First-principles data

| formula | space group | case | functional | electron affinity [eV] |
|---|---|---|---|---|
| rhombohedral Cd₂Zn₃Se₅ | R3m, #160 | (112̄0) face, d_slab = 8.2 Å | PBEsol | 4.09 |
| RbLiCdS2 | C2/m | (010) surface, 4.2 Å film | HISS | 1.99 |